Within RPBE//r2SCAN+rVV10, the reaction H2O(g) → O(surface) + H2(g) on InP(110) slab, initially bare, with O surface coverage of 4.1 atoms per square nanometre (simulation cell with a 1.47 nm² cross-section parallel to the surface) (remark: r2SCAN+rVV10 missed its lab check on metals; a rebuilt layer, which a real surface needn't reach) is found to have a mean reaction energy (from zero up to this coverage) of -0.22 eV. Pca2_1 HfO2 with 12.5 cat.% La filling consecutive cation layers one by one along the a axis and compensating V_O on 3.12% of O sites (zero stress, Hf28La4O62 supercell, single domain, axis 1 ∥ long axis, axis 3 ∥ P (fluorite reference)) was studied in DFT (PBEsol) (remark: not checked against measurements), where its piezoelectric constant d33 equals -1.0 pm/V, its piezoelectric constant d31 equals -0.6 pm/V, its piezoelectric constant d32 equals -1.5 pm/V, its piezoelectric constant d15 equals 0.7 pm/V, its piezoelectric constant d24 equals 11.5 pm/V and its piezoelectric constant d33,f of a clamped film (along c) equals -1.70 pm/V. Interstitial Cl in TaSi2 (space group P6222) (under 1 bar each of HCl and H2, if no compound forms) was studied in r2SCAN+rVV10 on rescaled r2SCAN geometries (remark: not checked against measurements), where its log10 of the solubility in Cl atoms per host atom (100 °C) equals -106.6, its log10 of the solubility in Cl atoms per host atom (400 °C) equals -61.3 and its log10 of the solubility in Cl atoms per host atom (800 °C) equals -40.2. A molybdenum atom occupying an antimony lattice site in stibnite (Sb2S3) (Wyckoff 4c, CN = 5 (S), d_avg = 2.70 Å) was studied in hybrid DFT (HSE06), where its distance from the Mo atom to its nearest neighbour, S (charge 0) equals 2.43 Å, its displacement of the Mo atom from the lattice site (charge 0) equals 0.28 Å, its distance from the Mo atom to its nearest neighbour, S (charge -2) equals 2.44 Å and its displacement of the Mo atom from the lattice site (charge -2) equals 0.27 Å. the intermediate in the aqueous cleavage of the Si-C bond of Si(OSiH3)(OH)2-CH3 (a cluster model of a low-k organosilicate) by water (helped by NH3) (3 further explicit waters, etchant at 1 mol/L, associative path; at this point: adduct) was studied in B3LYP-D4/C-PCM, where its Si-C distance (bond to the leaving group) equals 1.883 Å. The etch step *OH + *OH → *O + H2O(g) (H2O forming from OH and a neighbouring OH; once the site has reacted with 2 HF) on m-HfO2(-111), clean surface (simulation cell with a 1.31 nm² cross-section parallel to the surface) was studied in HSE06-D3(BJ)//r2SCAN+rVV10 (remark: not checked against measurements; a better way to the gas may need less; a higher saddle may lie on the way; other bonds change too; the initial surface may have a lower form; the reference surface relaxed to a lower form; the saddle covers only a later part of the step), where its overall barrier (largest rise from any state to a later one, desorption included) equals 3.07 eV. V_O with 2 N substituting for 2 adjacent O, near the amorphous HfO2/amorphous InGaZn4O7 interface (within non-crystalline HfO2, 0.2 Å from interface no. 1) was studied in HISS (remark: one site in one model; shallow levels aren't counted; involves a charge at which two N have bonded as N2 or its anion; the defect moves or rebonds away from this site; its depth differs with its charge), where its stable charge with the Fermi level at the VBM of amorphous InGaZn4O7 equals 6 e. Within PBEsol ΔSCF on r2SCAN+rVV10 geometries, a Hf atom (bonded to 4 N, and to O of the surface) of intact adsorbed Hf(NMe2)4 on MgO with a hydroxylated (111) face carrying bridging OH at an areal density of 13.1 nm⁻² (θ = 1.09 nm⁻²) (remark: not checked against measurements; less sure for a transition metal in a compound) is found to have a core-level Hf 4f7/2 binding-energy shift (relative to Hf bonded to 4 N in gaseous Hf(NMe2)4) of -1.46 eV. An O atom (bonded to 2 In, 1 Ga and 1 Zn; 2.81 Å from the defect) at an O vacancy holding one H (charge +1; as H on metal; the missing O was bonded to 2 Ga and 1 Zn; nearest metals Ga at 1.9 Å, Ga at 1.9 Å, Zn at 2.3 Å, Zn at 3.6 Å and Zn at 3.7 Å) in amorphous multicomponent oxide with In, Ga and Zn cations in a mole ratio of 1:4:1 was studied in DFT (r2SCAN) (remark: not checked against measurements; a learned potential made the glass; without the cell's charged background, about 0.2 eV higher per unit of positive charge; with the core hole its sign may differ), where its initial-state O 1s binding-energy shift (relative to its element's mean in the defect-free film) equals 0.40 eV and its initial-state O 1s binding-energy shift (relative to the same atom without the defect) equals 0.15 eV. A complex of an indium atom occupying a gallium lattice site and an oxygen vacancy defect in β-Ga2O3 (charge +1, spin 1/2, on the Ga site with 4 O at a mean 1.84 Å and the O site with 3 Ga at a mean 1.91 Å, about Cs symmetry, nucleus: O with 4 Ga at 1.92 to 2.08 Å, 3.99 Å from the atom with the most spin) was studied in r2SCAN on HSE06 geometries (remark: this charge is never the stable one), where its net spin on the atom (in its Voronoi cell) equals 0.024 electrons. gaseous Pd(OH)(hfac) (name: (hexafluoroacetylacetonato)(hydroxo)palladium) was studied in binary-encounter-Bethe (BEB) theory on G0W0 levels//ωB97X-D3(BJ) (remark: not checked against measurements), where its total electron-impact ionization cross section at 10 eV equals 0.0324 Å², its total electron-impact ionization cross section at 12 eV equals 0.528 Å², its total electron-impact ionization cross section at 15 eV equals 1.99 Å², its total electron-impact ionization cross section at 20 eV equals 5.81 Å², its total electron-impact ionization cross section at 30 eV equals 13.4 Å² and its total electron-impact ionization cross section at 50 eV equals 21.4 Å². Within r2SCAN molecular dynamics, the recoil ejection of Cu from the surface of F/Cu(111) at a coverage of 4.6 atoms/nm² (Cu kicked along the outward surface normal with 5.57 eV, bonded by 9 Cu-Cu and 1 Cu-F bonds, 1.45 Å beneath the topmost atom, 0.66 nm² supercell, T = 0 K, single trajectory) (remark: may be off, as the trajectory didn't conserve energy well) is found to have a gain in potential energy (at 14.14 fs) of 0.51 eV, a gain in potential energy (at 26.02 fs) of 0.85 eV, a gain in potential energy (at 41.41 fs) of 1.58 eV, a gain in potential energy (at 58.52 fs) of 2.70 eV, a gain in potential energy (at 77.91 fs) of 3.44 eV and a gain in potential energy (at 100.79 fs) of 4.23 eV.